Calculated properties

Compound & Case & Method & Remark & Result \\
\hline
the aqueous cleavage of the Si-Si bond of SiH(OSiH3)2-SiH3 (a cluster model of silicon's native oxide) by OH⁻ & 3 further explicit waters, etchant at 1 mol/L, associative path & LC-ωPBE-D3(BJ)/SMD//B3LYP-D4 & this method missed its lab check & log10 of the Eyring rate per bond in s⁻¹ (25 °C, 1 mol/L of etchant) 5.5 \\
cleavage of the Ge–Ge bond in the Ge cluster model Ge(GeH3)(OH)2-GeH3 by aqueous HF2⁻ & 6 additional explicit water molecules, 1 M etchant, associative mechanism & r²SCAN-D4/SMD//B3LYP-D4 & this method missed its lab check; the change with temperature is unreliable; ωB97M-V's barriers for Ge and SiGe are far above those from measured etch rates & log10 of the Eyring rate per bond in s⁻¹ (80 °C, 1 mol/L of etchant) -5.8 \\